[optB88-vdW//r2SCAN+rVV10] a-HfO2 (6.7 OH/nm²), reaction GaCl3 → GaCl2* + Cl* at a full inhibitor layer of (dimethylamino)trimethylsilane (bound by SiMe3(NMe2) + H* → SiC3H9* + C2H7N; 2.5 per nm²), less one molecule per cell,, 1.19 nm² cell (remark: not checked against measurements; from a constrained structure, not a true saddle; one patch of a glass that a learned potential made): E_TS relative to the separated reactants = -1.73 eV, change in transition-state energy on inhibition, inhibited minus uninhibited, most favourable site on each surface = -0.20 eV